First-principles data

formula & space group & functional & result \\
\hline
Lu6PtCl10 & P-1, No. 2 & the study of doping limits (r2SCAN+rVV10, against HSE06's band edges) & p-type doping limit above the valence-band top -0.76 eV \\
Zn2PCl & I-42d, No. 122 & the study of doping limits (r2SCAN, against HSE06's band edges) & p-type doping limit above the valence-band top 0.89 eV; n-type doping limit below the conduction-band bottom 0.97 eV; lower doping limit 0.89 eV \\
In2SiO5 & C2/c & the study of doping limits (r2SCAN, against HSE06's band edges) & p-type doping limit above the valence-band top 1.18 eV; n-type doping limit below the conduction-band bottom -1.26 eV \\
Mg2GeTe4 & I-4, No. 82 & the study of doping limits (r2SCAN+rVV10, against HSE06's band edges) & p-type doping limit above the valence-band top 0.40 eV; n-type doping limit below the conduction-band bottom 0.00 eV; lower doping limit 0.00 eV \\
ullmannite-type IrSbS & - & the study of doping limits (r2SCAN+rVV10, against HSE06's band edges) & p-type doping limit above the valence-band top -0.44 eV; n-type doping limit below the conduction-band bottom -0.30 eV; higher doping limit -0.30 eV \\
La3Zn3SbAs2O3 & C2/m & the study of doping limits (r2SCAN, against HSE06's band edges) & p-type doping limit above the valence-band top -0.77 eV; n-type doping limit below the conduction-band bottom 0.60 eV \\
In6Sb2As3P & P1, No. 1 & the study of doping limits (r2SCAN+rVV10, against HSE06's band edges) & p-type doping limit above the valence-band top -0.64 eV \\
CuGeSiP3 & Cc, No. 9 & the study of doping limits (r2SCAN, against HSE06's band edges) & p-type doping limit above the valence-band top -0.51 eV; n-type doping limit below the conduction-band bottom -0.29 eV \\
Zn2SeS & R3m, No. 160 & the study of doping limits (r2SCAN, against HSE06's band edges) & p-type doping limit above the valence-band top -0.49 eV; n-type doping limit below the conduction-band bottom -0.04 eV; higher doping limit -0.04 eV \\
Ca26GeS27 & Fm-3m, No. 225 & the study of doping limits (r2SCAN, against HSE06's band edges) & p-type doping limit above the valence-band top 0.63 eV; n-type doping limit below the conduction-band bottom 1.23 eV \\
CsBiO2 & C2/c, No. 15 & the study of doping limits (r2SCAN+rVV10, against HSE06's band edges) & p-type doping limit above the valence-band top 0.32 eV; n-type doping limit below the conduction-band bottom 0.34 eV \\
Ga4TeS3 & P63/mmc & the study of doping limits (r2SCAN+rVV10, against HSE06's band edges) & p-type doping limit above the valence-band top -0.54 eV; n-type doping limit below the conduction-band bottom -0.17 eV; higher doping limit -0.17 eV \\
PbSc2Te4 & R-3m, No. 166 & the study of doping limits (r2SCAN+rVV10, against HSE06's band edges) & p-type doping limit above the valence-band top -0.22 eV; n-type doping limit below the conduction-band bottom 0.94 eV \\
Nb2O5 (niobia) & C2, No. 5 & the study of doping limits (r2SCAN, against HSE06's band edges) & p-type doping limit above the valence-band top 1.91 eV; n-type doping limit below the conduction-band bottom -0.55 eV \\
LiAlGeSe4 & I-4 & the study of doping limits (r2SCAN+rVV10, against HSE06's band edges) & p-type doping limit above the valence-band top 0.77 eV; n-type doping limit below the conduction-band bottom 0.74 eV; lower doping limit 0.74 eV \\
monoclinic ferroelectric tin hypothiodiphosphate & - & the study of doping limits (r2SCAN+rVV10, against HSE06's band edges) & p-type doping limit above the valence-band top 0.26 eV; n-type doping limit below the conduction-band bottom 1.11 eV \\